Calculations on a sheet of monoclinic HfS2Se2Sn in P2/m, No. 10 (1L nanosheet) with PBE+D3(BJ) yield a workfunction of 5.88 eV.

With GGA-PBEsol, we obtain for the (001) face of orthorhombic PtSi in Pnma, No. 62 (8.9 Å thick film) a mean nearest-neighbour distance of 2.398 Å, a film thickness measured between the outermost atomic centers of 7.840 Å and a shortest interatomic contact of 2.372 Å.